Calculated properties

Compound	System	Functional	Remark	Median ΔE of the other sites relative to the lowest-energy site [eV]
additional O atom in a-Ru₅₀Zr₅₀	mean across supercells	r²SCAN on a learned potential's geometries	a learned potential made the glass; too high, as those sites weren't relaxed in DFT	1.98
additional B atom in a-TiSi	mean across supercells	r²SCAN on a learned potential's geometries	a learned potential made the glass; too high, as those sites weren't relaxed in DFT	1.66